Calculated properties

PBE+D3(BJ) gives BeGeAs$_2$ [R3m] a density of states within about 0.2 eV of the Fermi level of 0.052 states/eV per atom.
vdW-DF-C09 predicts that the Sn$_2$Si$_3$C$_2$Ge$_3$ (11$\bar{2}$0) surface [R3m] (slab thickness = 5.6 Å) has a density of states within about 0.2 eV of the Fermi level of 0.300 states/eV per atom.
AM05 gives NiAs-type PtSb [P6$_3$/mmc] a density of states within about 0.2 eV of the Fermi level of 0.477 states/eV per atom.
revPBE predicts that the (10-10) surface of sudburyite (PdSb) [P63/mmc] (10.5 Å film) has a density of states within about 0.2 eV of the Fermi level of 0.628 states/eV per atom.
AM05 gives the carborundum (100) surface [Ama2] (slab thickness = 4.3 Å) a density of states within about 0.2 eV of the Fermi level of 0.249 states/eV per atom.
PBE predicts that palladium nickel germanide (PdNiGe$_2$) [Pmc2$_1$] has a density of states within about 0.2 eV of the Fermi level of 0.289 states/eV per atom.
BLYP gives the (110) surface of Mn2CoNi [P4/mmm] (4.0 Å film) a density of states within about 0.2 eV of the Fermi level of 1.310 states/eV per atom, a spin polarisation near the Fermi level of 34.17 % and a largest spin moment on one atom of 3.343 μB.
PW91 predicts that a thin (101)-oriented layer of strontium nickel arsenide (SrNi$_2$As$_2$) (about 8 Å thick, orientation given in the ordered crystal's axes, with germanium in place of the outermost arsenic) has a density of states within about 0.2 eV of the Fermi level of 0.486 states/eV per atom.
vdW-DF predicts that AlCu intermetallic [R$\bar{3}$m] has a density of states within about 0.2 eV of the Fermi level of 0.331 states/eV per atom.
PBE gives the zirconium(III) nitride (10$\bar{1}$0) surface [P6$_3$/mmc] (slab thickness = 8.2 Å) (remark: doubtful) a density of states within about 0.2 eV of the Fermi level of 0.344 states/eV per atom.
r2SCAN predicts that PtPdGeSi [Pmc2$_1$] has a density of states within about 0.2 eV of the Fermi level of 0.264 states/eV per atom.
r2SCAN+rVV10 predicts that a (10-10) film of Ta2NbP3 (about 10 Å thick ({11-20} on the underlying hexagonal axes), with W for the outermost Ta) has a density of states within about 0.2 eV of the Fermi level of 0.610 states/eV per atom.
PBE gives the (111) surface of Ag3Pd [Pm-3m] (9.4 Å film) (remark: doubtful) a density of states within about 0.2 eV of the Fermi level of 0.340 states/eV per atom.
PBE predicts that the Zr$_3$CN$_2$ (001) surface [I4/mmm] (slab thickness = 20.9 Å) has a density of states within about 0.2 eV of the Fermi level of 0.261 states/eV per atom.
PBE gives the (110) surface plane of NiCoPtAl$_3$ intermetallic [P4mm] (slab thickness = 8.1 Å) a density of states within about 0.2 eV of the Fermi level of 0.518 states/eV per atom.
PBEsol gives the (110) surface plane of FePt$_2$Ni intermetallic [Pmmm] (slab thickness = 8.6 Å) a density of states within about 0.2 eV of the Fermi level of 1.111 states/eV per atom, a spin polarisation near the Fermi level of -46.36 % and a largest spin moment on one atom of 3.093 μB.